Calculated properties

monoclinic Ca2CuNi2V3O12 in P21/c, #14, temperature: 300, mass of: Cu, mass: 107.9
functional: Boltzmann equation in r2SCAN+U, with Cu's mass set to 107.9
remark: without scattering by spins
κl,avg (300 K, BTE, r2SCAN+U, mass of one element modified): 1.89 W/mK
κL along the highest-κL direction with one element's mass modified (BTE, r²SCAN+U, 300 K): 2.05 W/mK
κ_lat along the lowest-conductivity axis (T = 300 K, BTE, r²SCAN+U, mass of one atomic species changed): 1.67 W/mK
ratio of highest to lowest directional lattice thermal conductivity at 300 K from the Boltzmann transport equation with r2SCAN+U and a modified atomic mass for one element: 1.22
isotopically pure κ_lat at 300 K (orientational average, phonon BTE, r²SCAN+U, mass substitution on one element): 1.90 W/mK
lattice thermal conductivity along the a axis at 300 K from the Boltzmann transport equation using r²SCAN+U, with the mass of one element altered: 1.95 W/mK

Ba2AlTaO6 in Fm-3m, (110) surface
functional: r2SCAN meta-GGA
remark: may be polar
E_surf: 3.4 J/m2

trigonal MgZnAsBr in P-3m1, #164, temperature: 900, bands: hse06, carriers: electrons, doping: 19
functional: perturbation theory (r2SCAN)
optical dielectric constant (AMSET input): 6.6

hexagonal TlBi in P63/mmc, #194
functional: r2SCAN+rVV10
density ρ: 11.02 g/cm^3
decomposition energy ΔEd (compound minus competing phases): 23 meV atom⁻¹
E_coh: 2.45 eV per atom
Fermi-level density of states: 0.49 per eV per atom

orthorhombic Sc3ZrN4 in Cmmm, #65, (010) slab
functional: r2SCAN meta-GGA
E_surf: 1.5 J/m2

gamma-indium sesquiselenide
functional: DD-RSH-CAM with spin-orbit coupling
calculated band gap: 2.2 eV
measured: band gap 2.0 eV (γ, approximate)

elpasolite cesium sodium yttrium fluoride in Fm-3m, #225
functional: evGW0
calculated band gap: 11.9 eV

orthorhombic Be2SiO4 (beryllium orthosilicate) in Pmn21, #31
functional: r2SCAN meta-GGA
density ρ: 2.99 g/cm^3
decomposition energy ΔEd (compound minus competing phases): 77 meV atom⁻¹
E_coh: 6.31 eV per atom
measured: Be2SiO4 (phenacite, R-3): density 2.98 g/cm³

PbNd3Sn3TaO14 in P3121
functional: r2SCAN meta-GGA
bulk modulus K: 174 GPa

cubic Co2RhTe4 in Fd-3m, #227
functional: r2SCAN meta-GGA
density ρ: 7.98 g/cm^3
decomposition energy ΔEd (compound minus competing phases): 114 meV atom⁻¹
E_coh: 3.57 eV per atom
Fermi-level density of states: 0.58 per eV per atom

tetragonal ZrCuSiAs in P4/nmm, #129
functional: r2SCAN meta-GGA
density ρ: 6.63 g/cm^3
decomposition energy ΔEd (compound minus competing phases): 13 meV atom⁻¹
E_coh: 4.95 eV per atom
Fermi-level density of states: 0.15 per eV per atom

Li4CuHgGe2 in P-4m2
functional: r2SCAN+rVV10
photon-energy span of the hyperbolic band: 0.00 eV
chroma C*: 12
lightness in CIE L*a*b* colour space: 63
red–green coordinate a*: -1
b*: -12
minimum principal-axis plasma energy ħω_p,min: 5.30 eV

orthorhombic La3AlPo6 in Cmc21, #36, (131) slab
functional: r2SCAN meta-GGA
E_surf: 0.4 J/m2

hexagonal Re2C in P63/mmc, #194, (20-23) slab
functional: r2SCAN meta-GGA
E_surf: 4.0 J/m2

monoclinic SrBrF5 in P21/m, #11, (10-1) slab
functional: r2SCAN meta-GGA
valence band maximum below the vacuum level: 8.4 eV

rhombohedral Pb2ScSbO6 (lead scandium antimonate) in R3, #146
functional: r2SCAN meta-GGA
E_f: -2.0 eV per atom